Calculated properties

Task: estimate the rev-vdW-DF2 result for the elementary step HCOOH* → CHOH* + O* on the Ru(0001) surface precovered by 1.3 chd nm⁻² (1.59 nm² cell, chd: 1,3-cyclohexadiene) (remark: this method missed its lab check on clean surfaces' barriers; the search may have missed a lower arrangement of the layer; any barrier to entering the layer is left out).
Answer: transition-state energy referenced to the vapor-phase reactant -0.13 eV

Task: estimate the RPBE//rev-vdW-DF2 result for the loss of one H atom from adsorbed CH$_3$CH(CH$_3$)OH to the Rh(111) surface, leaving CH$_3$CH(CH$_3$)O* and H*, at a chlorine precoverage of 6.0 atoms per nm² (lateral cell area: 1.01 nm²) (remark: any barrier to entering the layer is left out).
Answer: transition-state energy referenced to the vapor-phase reactant 1.48 eV

Q: What does RPBE//rev-vdW-DF2 give for the decomposition of surface-bound CH$_3$CH$_2$I to surface-bound CH$_2$CH$_2$I and H on Mo(110) with 2.9 coadsorbed (CH$_3$)$_3$CN per nm² (lateral cell area: 1.75 nm²) (remark: the barrier may be too high, as the path starts above the reactants' lowest state; the path may rise further; any barrier to entering the layer is left out; only an estimate, as no saddle converged; further bonds break past the saddle)?
A: The transition-state energy referenced to the vapor-phase reactant is 1.69 eV.